Simulation summary

- anatase TiO2 with 2 Al for Ti and 2 Ta for Ti in 8 formula units, lowest arrangement found, stress-free, space group C222, the ideal anatase cell's axes a ≤ b, single domain at 0 K and fixed strain: DFT (LDA) (remark: the same calculation in r2SCAN+rVV10 missed its lab check) orientationally averaged static dielectric constant 26.0, ε<sub>a</sub>(0) 29.3, static dielectric tensor component ε<sub>bb</sub> 29.3, ε<sub>c</sub>(0) 19.3
- WO<sub>2</sub>Cl<sub>2</sub> + HCl → WO(OH)Cl<sub>3</sub> (addition, gas phase): transition-state theory with Eckart tunneling on ωB97M-V//ωB97X-D3(BJ) (remark: not checked against measurements; part of the path wasn't followed, so the barrier may be higher; may be far slower at low pressure) log10 rate constant (cm3 molecule-1 s-1, 100 °C, high-P limit) -18.8, log10 rate constant (cm3 molecule-1 s-1, 200 °C, high-P limit) -17.7, log10 rate constant (cm3 molecule-1 s-1, 300 °C, high-P limit) -17.0, log10 rate constant (cm3 molecule-1 s-1, 400 °C, high-P limit) -16.4
- non-crystalline InGaZnO<sub>4</sub>, Ga atom (bonded to 4 O; 2.96 Å from the defect) at an O vacancy (charge 0; the missing O was bonded to 1 In, 1 Ga and 1 Zn; nearest metals Zn at 1.6 Å, Ga at 1.9 Å, In at 1.9 Å, Ga at 2.6 Å and Ga at 3.0 Å): DFT (r2SCAN) (remark: such values missed their lab check; a learned potential made the glass) nuclear quadrupole coupling constant C_Q of ⁷¹Ga -10.6 MHz, η (EFG) 0.65
- HfO<sub>2</sub>, tetragonal, S.G. P42/nmc, cation sites 3.12% La and 3.12% Nb, no applied stress, one SQS realization with cell contents Hf<sub>30</sub>LaNbO<sub>64</sub>: r2SCAN+rVV10 (remark: the tetragonal cell is distorted, and is tetragonal only on average) effective CN of La 7.7, average first-shell bond length of La 2.399 Å, effective CN of Hf 6.6, average first-shell bond length of Hf 2.132 Å, effective CN of Nb 4.4, average first-shell bond length of Nb 1.919 Å
- trimethylsilylated α-cristobalite SiO<sub>2</sub>(101) (2.4 OSiMe3/nm², 2.4 OH/nm²), C atom (in C7H6O; bonded to H and 2 C; one of 5 alike) of reacted benzaldehyde (turned into C8H9O (with CH3 from the slab, on Si)), 0.61 nm⁻² coverage: r2SCAN ΔSCF on r2SCAN+rVV10 geometries (remark: not checked against measurements; one of several forms of this termination; other products may be lower) core-level C 1s binding-energy shift (relative to C bonded to H and 2 C in gaseous benzaldehyde, 1.39 and 1.39 Å from its heavy neighbours) -1.65 eV, initial-state part of the C 1s shift (relative to C bonded to H and 2 C in gaseous benzaldehyde, 1.39 and 1.39 Å from its heavy neighbours) -0.87 eV, final-state (screening) part of the C 1s shift (relative to C bonded to H and 2 C in gaseous benzaldehyde, 1.39 and 1.39 Å from its heavy neighbours) -0.78 eV
- free pair of neutral antimony and lead atoms, lowest electronic state found, relative to the separated-atom limit: scalar-relativistic PBE0 (remark: not checked against measurements) interaction energy at a separation of 0.4 Å 8986.9 eV, interaction energy at a separation of 0.45 Å 6312.7 eV, interaction energy at a separation of 0.5 Å 4593.5 eV, interaction energy at a separation of 0.6 Å 2593.4 eV, interaction energy at a separation of 0.7 Å 1510.5 eV, interaction energy at a separation of 0.8 Å 915.3 eV
- isolated Cu adatom on Co(0001) with 25% Mn in the top layer: RPBE (remark: the added element's arrangement is assumed) nearest-neighbor Co distance at the saddle point of the minimum-barrier hop 2.32 Å, adatom height at the transition state of the easiest hop, relative to the clean surface's outermost atom 1.69 Å, Bader charge at the saddle point of the lowest-barrier hop -0.05 e, magnitude of the Hirshfeld atomic spin population N↑ − N↓ of the adatom at the easiest hop's saddle point 0.09 μ_B
- Pd_5 cluster on the clean Ti-terminated TiN(111) surface, lowest-energy non-flat-lying structure: DFT (PBEsol) (remark: includes a change of the slab's own moment; the slab's magnetism may be an artefact) shortest Pd-Pd distance in the cluster 2.62 Å, nearest-neighbour distance to surface Ti 2.48 Å, Bader charge transfer from the cluster to the support (positive when the cluster loses electrons) -3.29 e, Σm_Hirshfeld over the cluster atoms (spin only) 0.0 μ_B, adhesion energy of the cluster to the support, without cluster relaxation energy (positive = attractive) 15.33 eV
- amorphous TiO2 with 4.1 OH per nm², reaction [C2H5O]* + Ru(tmm)(CO)3 → [C2H5O]Ru(tmm)(CO)2* + CO (Ru(tmm)(CO)3 = tricarbonyl(trimethylenemethane)ruthenium) at a full inhibitor layer of ethanol (bound by EtOH + OH* → C2H5O* + H2O; 4.1 per nm²), less one molecule per cell,, 1.46 nm² cell, gas at 10 Pa: transition-state theory on ωB97M-V//r2SCAN+rVV10 (remark: not checked against measurements; an unconfirmed saddle; one patch of a glass that a learned potential made; with estimated vibrations) log10 of net reaction events per site per second at 150 °C, disregarding competing reactions -11.7, log10 of net reaction events per site per second at 250 °C, disregarding competing reactions -9.7, log10 of net reaction events per site per second at 350 °C, disregarding competing reactions -8.3
- amorphous In-Ga-Zn oxide (In:Ga:Zn = 5:1:6), O atom (bonded to 2 In and 1 Zn; to 2 In and 2 Zn without the defect; 1.45 Å from the defect) at an O vacancy holding two H (charge +2; as one H on metal and a hydroxyl; the missing O was bonded to 1 In and 3 Zn; nearest metals Zn at 1.8 Å, In at 2.0 Å, Zn at 2.4 Å, Zn at 2.4 Å and In at 3.6 Å): LAK on r2SCAN geometries (remark: such values missed their lab check; a learned potential made the glass; includes a lasting rearrangement of the glass) ¹⁷O C_Q 2.41 MHz
- gas-phase reaction ZrI4 + H2S → ZrI3(SH) + HI: r2SCAN-D4//PBE0-D3(BJ) (remark: not checked against measurements; the barrier from the reactants' complex may be much higher) Δ‡H (one step, 298 K, from separated reactants) 52.1 kJ/mol
- cleavage of the Si–O bond by aqueous H<sub>2</sub>F<sub>3</sub>⁻ in the Si(OH)<sub>3</sub>-OSiH<sub>3</sub> cluster model of SiO<sub>2</sub>, explicit solvation by 3 further H2O, 1 mol dm⁻³ etchant, by an associative mechanism: ωB97M-V/SMD//B3LYP-D4 (remark: this method missed its lab check) gas-phase electronic energy term in the Gibbs free energy barrier ΔG‡ at 25 °C -88.4 kJ/mol, continuum solvation contribution to ΔG‡ at 25 °C 63.5 kJ/mol, zero-point component ΔE<sub>ZPE</sub> of the Gibbs activation energy at 25 °C 13.6 kJ/mol, thermal enthalpy contribution to the Gibbs free energy of activation at 25 °C -1.0 kJ/mol, −TΔS‡ at 25 °C 58.1 kJ/mol
- La interstitial in carbon-doped oxide (SiCOH) with CH3:Si = 2:3, total cell charge 0, mean over cells of the lowest-energy site: DD-PBE0 on r2SCAN geometries (remark: not checked against measurements; the glass is a bond-switching model) E<sub>sol</sub> vs. isolated La atom -2.42 eV
- Rh, Ge<sub>Rh</sub>-V<sub>Rh</sub> pair, in the energetically most favorable arrangement on its migration route: DFT (r2SCAN) (remark: the same calculation in PBEsol missed its lab check) algebraically smallest eigenvalue of P<sub>ij</sub>, the elastic dipole tensor (positive if the crystal expands) -8.4 eV, intermediate eigenvalue of the elastic dipole tensor (positive for lattice expansion) -8.0 eV, largest eigenvalue of the defect force-dipole tensor (positive when the defect expands the lattice) -7.6 eV
- polar Pca2_1 Hf<sub>0.5</sub>Zr<sub>0.5</sub>O<sub>2</sub>(001) slab between the (110) faces of two rhodium electrodes shorted together, 8 cation planes thick, ordered alloy, fcc Rh strained to fit the film, abrupt single-domain model, polarization counted from cubic fluorite, polarized from bottom to top, with one O vacancy in the outermost layer at the top interface, one per 79 Å², neutral cell: r2SCAN+rVV10 (remark: not checked against measurements) vacancy formation energy E<sub>f</sub> (O<sub>2</sub> reference at 0 K, no correction) 4.08 eV, number of electrons donated by the defect to the bottom electrode's own atoms (Bader analysis) 0.06, electron donation from the defect to the top electrode (TE) atoms by Bader partitioning 0.72
- free pair of neutral lithium and chlorine atoms, lowest electronic state found, relative to the separated-atom limit: scalar-relativistic LDA (remark: not checked against measurements) interaction energy at a separation of 0.25 Å 853.0 eV, interaction energy at a separation of 0.3 Å 594.5 eV, interaction energy at a separation of 0.35 Å 422.3 eV, interaction energy at a separation of 0.4 Å 304.1 eV, interaction energy at a separation of 0.45 Å 222.1 eV, interaction energy at a separation of 0.5 Å 164.7 eV
- KZrS<sub>2</sub> in R-3m, crystal structure from r2SCAN: r2SCAN + Boltzmann transport with a constant relaxation time (remark: this method missed its lab check on Hall coefficients for a constant mean free path; the lattice has imaginary phonons at 295 K in one or more functionals; so anisotropic that a polycrystal's value can lie far from the mean) low-field Hall coefficient R<sub>0</sub> for H ∥ a at T = 295 K -4.21 ×10⁻¹⁰ m³/C, low-field ordinary Hall coefficient R<sub>H</sub> at 295 K for B ∥ c -2.94 ×10⁻¹⁰ m³/C, orientation-averaged normal Hall coefficient at 295 K (low field, negative for n-type conduction) -3.79 ×10⁻¹⁰ m³/C
- OH-terminated amorphous Al<sub>2</sub>O<sub>3</sub> (7.2 OH nm⁻²), reaction TiCl4 → TiCl3* + Cl*, 1.11 nm² supercell, gas pressure 10 Pa: transition-state theory on rev-vdW-DF2//r2SCAN+rVV10 (remark: this method missed its lab check on sticking probabilities; an unconfirmed saddle; one patch of a glass that a learned potential made; other bonds change too; the product can fall back, so it assumes a further step that takes 1 s; the saddle may be that of another motion; the slab has a lower form; with estimated vibrations) log10 of net reaction events per site per second at 150 °C, disregarding competing reactions -3.3, log10 of net reaction events per site per second at 250 °C, disregarding competing reactions -5.0, log10 of net reaction events per site per second at 350 °C, disregarding competing reactions -6.4, log10 of net reaction events per site per second at 450 °C, disregarding competing reactions -7.5
- gas-phase reaction NiCl2(NH3) → NiCl2 + NH3: a collision-limit estimate on ωB97M-V//PBE0-D3(BJ) (remark: not checked against measurements) upper limit of log10 k∞ (k∞ in s⁻¹) at 200 °C 3.5, upper limit of log10 k∞ (k∞ in s⁻¹) at 300 °C 5.7, upper limit of log10 k∞ (k∞ in s⁻¹) at 400 °C 7.3
- Sb(H<sub>2</sub>SiO<sub>4</sub>)(OH)<sub>2</sub>(H<sub>2</sub>O)⁻ (aq), seesaw, singlet, ligand bound by 1 O, protonated at O ×2; ligand, in any protonation state: silicate: B3LYP-D4/C-PCM with no outer waters Sb–ligand bond length (O donor) 2.001 Å, shortest Sb–OH bond length 2.024 Å, longest Sb–O(hydroxide) bond length 2.047 Å, Sb–OH2 bond length 2.696 Å
- ZnO(0001) (wurtzite, hydroxylated, 5.6 bridging OH/nm²), surface Zn atom (bonded to 3 O, and to O of the adsorbate; 1.2 Å below the adsorbate-free surface's top heavy atom) beside the adsorbed product of the step O-ZnEt* + H2O → O-Zn(OH)* + C2H6 (earlier: ZnEt2 binds at O-H and loses Et as C2H6), 0.92 nm⁻² coverage: HSE06 ΔSCF on r2SCAN+rVV10 geometries (remark: its lab check passed, but had no case like this; the slab has an unscreened polarization field; the slab's own field lowers the top's lines by roughly 0.2 eV against the substrate's; its calibration, in a metal, may not carry over; the product may have lower forms) E<sub>B</sub>(Zn 2p3/2) (adsorbate-free surface E<sub>vac</sub> = 0, calibrated to one experimental line) 1024.25 eV
- (0001)-oriented β-Si<sub>3</sub>N<sub>4</sub> with surface concentrations of 6.0 × 10¹⁴ NH<sub>2</sub>/cm² and 6.0 × 10¹⁴ NH/cm², Hf atom (in C6H19HfN4; bonded to 3 N, and to 2 N of the surface) of the adsorbed product of the step N-Hf(NEtMe)3* + N2H4 → N-Hf(NEtMe)2(NHNH2)* + HNEtMe (earlier: Hf(NEtMe)4 binds at N-H and loses NEtMe as HNEtMe), 0.67 nm⁻² coverage: r2SCAN+rVV10 (remark: the product may have lower forms) shortest Hf–N bond length 2.05 Å, max. Hf-N bond distance 2.12 Å, distance from Hf to the nearest surface N atom 2.11 Å, length of the longest bond from hafnium to surface nitrogen 2.53 Å, height relative to the topmost heavy atom of the surface before adsorption 1.5 Å
- interstitially incorporated Pd in amorphous Ta<sub>4</sub>N<sub>5</sub>, relaxed from the largest voids, site-averaged: DFT (r2SCAN) (remark: a learned potential made the glass) electrons lost by Pd at its resting site (Bader analysis) -0.27 e, Pd Bader volume at the local minimum 17.7 Å³, on-site magnetic moment of palladium in its relaxed configuration 0.0 μ_B, shortest interatomic distance from Pd after relaxation 2.20 Å
- single Hf atom on suspended single-layer 1H-NbS<sub>2</sub> with one V_S in the top face, at the highest point of the minimum-energy path through the sheet: rev-vdW-DF2 Δz from the sheet mid-plane (positive upward) 0.59 Å, electrons lost by Hf according to Bader charge analysis 1.80 e, Hirshfeld magnetic moment of Hf 0.00 μ_B, total spin moment of the cell 0 μ_B, shortest Hf-S distance 2.42 Å, shortest Hf-Nb distance 3.02 Å